Calculated properties

Compound  Symmetry  System  Method  Ballistic-limit conductance per cross-sectional area, current crossing the (001) plane [×10¹⁵ S/m²]  Ballistic-limit conductance per cross-sectional area, current crossing the (100) plane [×10¹⁵ S/m²]  Ballistic-limit conductance per cross-sectional area, current crossing the (110) plane [×10¹⁵ S/m²]  Ballistic-limit conductance per cross-sectional area, current crossing the (101) plane [×10¹⁵ S/m²]  Ballistic-limit conductance per cross-sectional area, current crossing the (111) plane [×10¹⁵ S/m²]
Au4In2K  I4/mcm, no. 140  relaxed using the r2SCAN functional  hybrid DFT (HSE06)  0.570  0.295  0.283  0.474  0.427